compound, space group, case, theory, remark, result
rhombohedral GeAs2Te4, R-3m, +1.2% biaxial strain in the (0001) plane, r2SCAN+rVV10+SOC, -, "strain energy 2.347 meV atom⁻¹; average in-plane normal stress (+ tensile, − compressive) 1.108 GPa"
trigonal Cd2Pb2SSe3, P3m1, -, LAK, -, volume 34.1 Å³ per atom
trigonal BaSr2S3, P-3m1, -, DFT-r2SCAN, without LO-TO splitting, highest Γ-point phonon frequency 259 cm⁻¹
tetragonal Si2CGe, P-4m2, -, r2SCAN+D3(BJ)-ATM, -, volume 14.9 Å³ per atom